[DFT-LDA] MgPb (001) surface [Pmma], 16.0 Å thick: N(E) within ~0.2 eV of E_F = 0.472 states/eV per atom